Simulation summary

Mn2Pd5Zn (Pbam) | r2SCAN meta-GGA | site-projected magnetic moment of Mn 4.14 μ_B | site-projected magnetic moment of Zn -0.04 μ_B
FePaMoO6 (P-31c) | r²SCAN+U | site-projected magnetic moment of Fe 4.02 μ_B | site-projected magnetic moment of Pa -0.03 μ_B | site-projected magnetic moment of Mo -1.00 μ_B | site-projected magnetic moment of O 0.07 μ_B
Fr₃Co₂Br₈ (R3̄m, rhombohedral) | r²SCAN+U+rVV10 | site-projected magnetic moment of Co 2.50 μ_B
Fr₄RbHg₃F₁₂ (Im3̄m, cubic) | r2SCAN meta-GGA | site-projected magnetic moment of Hg 0.11 μ_B
Na3MnTi2Te6 (C2/m) | r²SCAN+rVV10 | site-projected magnetic moment of Mn 4.37 μ_B | site-projected magnetic moment of Ti 0.67 μ_B
KAgNpS₃ (Cmcm, orthorhombic) | r2SCAN meta-GGA | site-projected magnetic moment of Np 3.00 μ_B
K3Ce2PaTe6 (C2/m) | r²SCAN+rVV10 | site-projected magnetic moment of Ce 1.15 μ_B | site-projected magnetic moment of Pa 1.46 μ_B
RhIrTaO6 (P42nm) | r2SCAN meta-GGA | site-projected magnetic moment of Rh 0.12 μ_B | site-projected magnetic moment of Ir 0.35 μ_B
Ni₄FeS₄ (I4̄2m, tetragonal) | r2SCAN meta-GGA | site-projected magnetic moment of Fe 2.54 μ_B | site-projected magnetic moment of S -0.06 μ_B
CrNiP (P-62m) | r2SCAN meta-GGA | site-projected magnetic moment of Cr 2.88 μ_B
Pd₄Pt₅Cu (P4/mmm, tetragonal) | r2SCAN meta-GGA | site-projected magnetic moment of Cu 0.06 μ_B
Ti₃Fe₈Pt (P3m1, trigonal) | r2SCAN meta-GGA | site-projected magnetic moment of Pt 0.35 μ_B
Ti₃Cu₄In (P4/mmm, tetragonal) | r2SCAN meta-GGA | site-projected magnetic moment of Cu 0.06 μ_B
YbIrF₆ (Fm3̄m, cubic) | r2SCAN meta-GGA | site-projected magnetic moment of Yb 0.81 μ_B | site-projected magnetic moment of Ir 0.10 μ_B
MnFe₂Zn (P4/mmm, tetragonal) | r2SCAN meta-GGA | site-projected magnetic moment of Mn 3.58 μ_B | site-projected magnetic moment of Fe 2.81 μ_B | site-projected magnetic moment of Zn -0.09 μ_B
BaPd₃Rh₄O₁₂ (Im3̄, cubic) | r2SCAN meta-GGA | site-projected magnetic moment of Pd 0.15 μ_B | site-projected magnetic moment of Rh 0.15 μ_B | site-projected magnetic moment of O 0.08 μ_B
Cs3Ag2PuCl8 (C2/m) | r²SCAN+U | site-projected magnetic moment of Pu 4.70 μ_B
Ni6CuAl (P4/mmm) | r2SCAN meta-GGA | site-projected magnetic moment of Cu 0.06 μ_B | site-projected magnetic moment of Al -0.03 μ_B
Rb₂Ac₂NpS₆ (C2/m, monoclinic) | r²SCAN+rVV10 | site-projected magnetic moment of Np 2.95 μ_B
VCoAs (F4̄3m, cubic) | r2SCAN meta-GGA | site-projected magnetic moment of V 1.28 μ_B | site-projected magnetic moment of Co -0.45 μ_B | site-projected magnetic moment of As -0.04 μ_B
La2U2O7 (Fd-3m) | r²SCAN+U | site-projected magnetic moment of U 1.64 μ_B
TlVHCl₆ (P1, triclinic) | r²SCAN+U+rVV10 | site-projected magnetic moment of V 0.93 μ_B
Tl2Co3RuF12 (C2/m) | r²SCAN+U | site-projected magnetic moment of Ru -1.17 μ_B
TlCoUS₃ (Cmcm, orthorhombic) | r2SCAN meta-GGA | site-projected magnetic moment of Co 1.91 μ_B | site-projected magnetic moment of U -1.97 μ_B
MnNi₃ (I4/mmm, tetragonal) | r2SCAN meta-GGA | site-projected magnetic moment of Mn 3.53 μ_B; vs measured: MnNi3 (Cu3Au type, ordered, Pm-3m): ordered moment = 3.18 μB (for Mn, 298 K, neutron diffraction)
CaMg₂VF₈ (Cmmm, orthorhombic) | r²SCAN+U | site-projected magnetic moment of V 2.28 μ_B
Y₆WBi₂ (P6̄2m, hexagonal) | r²SCAN+rVV10 | site-projected magnetic moment of W -0.44 μ_B
La₂Y₂Sn₂O (I4/mmm, tetragonal) | r2SCAN meta-GGA | site-projected magnetic moment of La 0.22 μ_B | site-projected magnetic moment of Y 0.07 μ_B | site-projected magnetic moment of Sn -0.04 μ_B
Cr₃TeI₆Br (P3m1, trigonal) | r²SCAN+U+rVV10 | site-projected magnetic moment of Cr 3.26 μ_B | site-projected magnetic moment of Te -0.36 μ_B
VPd₅Pt₂ (Pbam, orthorhombic) | r2SCAN meta-GGA | site-projected magnetic moment of V 1.23 μ_B | site-projected magnetic moment of Pt -0.13 μ_B
Fr₂CuCr₄O₁₄·2H₂O (P1̄, triclinic) | r²SCAN+U | site-projected magnetic moment of Cu 0.70 μ_B
YHfRh (C2/m) | r2SCAN meta-GGA | site-projected magnetic moment of Y 0.08 μ_B | site-projected magnetic moment of Hf 0.04 μ_B | site-projected magnetic moment of Rh 0.04 μ_B